TaN (100) [Fm-3m] with a NdTe (100) [Fm-3m] overlayer
functional: r2SCAN+rVV10
work of separation: 1.11 J/m2
shortest distance across the interface: 2.46 Å
Φ(film) − Φ(substrate): 0.317 eV

GaAs (110) [F-43m] with a LaCuOS (102) [P4/nmm] overlayer
functional: r2SCAN+rVV10
work of separation: 0.916 J/m2
shortest distance across the interface: 1.93 Å
interface dipole potential: -0.993 eV

HfO2 (10-1) [P2_1/c]/BaTe2 (112) [I4/mcm] heterointerface
functional: r2SCAN+rVV10 with HSE06 band edges
valence band offset of the film with respect to the substrate: -3.37 eV
conduction band offset of the film with respect to the substrate: 1.22 eV

IrZr–a-Al2O3 interface
functional: r2SCAN
remark: a learned potential made the glass
vacuum work function of the electrode cleaved from the insulator: 3.33 eV
unrelaxed work of separation: 2.97 J/m2

Hf3Pd2In3 in P-62m
functional: r2SCAN
density ρ: 11.33 g cm⁻³
E_hull (compound itself excluded from the hull): 15 meV/atom
cohesive energy: 4.82 eV per atom
density of states at the Fermi energy: 0.58 per eV per atom

BeO (10-10) [P6_3mc] with a ScGe2 (010) [Cmcm] overlayer
functional: r2SCAN+rVV10
remark: this method failed a lab check: work of separation
work of separation: 0.833 J/m2

Cr3C (001) [Pnma] with a Pt2Ge (10-10) [P-62m] overlayer
functional: r2SCAN+rVV10
work of separation: 4.77 J/m2
shortest distance across the interface: 2.47 Å
Φ(film) − Φ(substrate): 0.769 eV

Ti3V2Ge3 in P6_3/mcm
functional: r2SCAN
bulk modulus: 145 GPa

SrO2 (001) [I4/mmm] with a Cu2GeTe3 (010) [Imm2] overlayer
functional: r2SCAN+rVV10
remark: this method failed a lab check: work of separation
work of separation: 0.301 J/m2

AgI (111)B [F-43m]/PtS2 (0001) [P-3m1] heterointerface
functional: r2SCAN+rVV10 with HSE06 band edges
valence band offset of the film with respect to the substrate: 0.253 eV
conduction band offset of the film with respect to the substrate: 1.33 eV

FeGa4 in Im-3m
functional: r2SCAN
modulus of elasticity in shear: 55 GPa
Young's modulus E: 138 GPa

Zn (0001) coating on tetragonal zirconia-structured HfO2 (001)
functional: r2SCAN+rVV10
vertical distance across the interface: 2.56 Å